DFT results

| crystal | symmetry | system | functional | result |
|---|---|---|---|---|
| Sr2ZnTe2F2 | P-4m2 | fluorine-site oxygen (site 2 of 2), on 1 of 8 sublattice sites | SCAN+rVV10 | calculated largest gap near E_F 2.035 eV; calculated HOMO-LUMO energy gap ΔE_HL 0.000 eV |
| intermetallic ScCuZnAl | F-43m | neutral scandium on the zinc site, relative to the pure elements, supercell of 32 atoms | DFT (PBEsol) | formation energy 1.42 eV |
| cesium gold telluride (CsAuTe) | - | (001) slab, film thickness ~14 Å | DFT (PBEsol) | calculated lowest direct band-gap energy E_dir 1.126 eV |
| Ba2Pt4InSn | P-3m1 | (10-10) surface, 12.0 Å film | TM | vacuum work function 3.54 eV |
| silver indium tin sulfide (AgIn3Sn2S8) | R3m | tin-site bismuth (6-fold site), on 1 of 4 sublattice sites | optB88-vdW | mean density of states in a window of roughly ±0.4 eV centred on E_F 0.077 states/eV per atom |
| yttrium scandium aluminum nitride (Y3Sc2AlN6) | C2/m | neutral yttrium monovacancy (site 1 of 2), relative to the pure elements, supercell of 36 atoms | DFT (PBEsol) | formation energy 7.99 eV |
| intermetallic Fe3Ni4 | Immm | (110) face, thickness t = 10.1 Å | r2SCAN meta-GGA | average nearest-neighbour interatomic distance 2.428 Å; film thickness t from the outermost nuclear positions 8.238 Å; shortest interatomic contact 2.392 Å |
| iridium tin selenide (IrSnSe4) | C2/m | 2D form, 2-layer-thick film | r2SCAN+D3(BJ) | cleaving energy 0.44 J m-2 |